Ba2Y2O5 (space group C2/m), Mg on Y's site
functional: r2SCAN with HSE06 band edges
transition level above valence band (0/-1): 1.00 eV
transition level below conduction band (0/-1): 3.35 eV

Cu₂O, migration of the Ni interstitial, cuprite, neutral
functional: RPA+ on HSE06's orbitals
remark: At the highest saddle the closed shell isn't the lowest electronic state; In earlier runs, with structures that HSE06 relaxed itself, its barrier was 0.75 eV, so r2SCAN's may not suit this or the later methods; this method missed its lab check
migration barrier (in all three dimensions): 0.99 eV